Calculated properties

We ran B3LYP-D4/C-PCM on the second intermediate in the aqueous oxidation of the Ge-Si bond of GeH(OH)2-SiH3 (a cluster model of SiGe) by H2O2 with F⁻ (3 further explicit waters, etchant at 1 mol/L, its parts already together, multistep oxidation; at this point: with the bond broken and nothing in its place) and found that its interatomic distance r(Ge-Si) for the bond to the departing group is 5.301 Å. We ran B3LYP-D4/C-PCM on the Ge-Si bond oxidation intermediate of GeH2(OH)-SiH3 (cluster model of SiGe) with H2SO5 in aqueous solution (3 further explicit waters, etchant at 1 mol/L, its parts already together, multistep oxidation; at this point: with the bond whole) and found that its interatomic distance r(Ge-Si) for the bond to the departing group is 2.385 Å. When the first transition state in the aqueous oxidation of the Ge-Si bond of GeH(SiH3)2-SiH3 (a cluster model of SiGe) by ClO⁻ (3 further explicit waters, etchant at 1 mol/L, multistep oxidation; at this point: Si-O forms) is calculated with B3LYP-D4/C-PCM, the interatomic distance r(Ge-Si) for the bond to the departing group is 2.393 Å and the imaginary frequency magnitude is 61 cm⁻¹.